Calculated properties

Q: What does DFT-HSE06 give for a neutral vacancy on the iridium sublattice (V_Ir) in SrCaIr2Si2 (space group P4mm, no. 99) (24-atom cell, from the pure elements) (remark: doubtful: it includes the strain energy of another functional's geometry)?
A: The ΔEf is 2.7 eV.